PBE+D3 gives a two-dimensional structure of Ga2SeS in P3m1, trigonal (4 layers) (remark: doubtful) a valence band maximum below the vacuum level of 5.67 eV.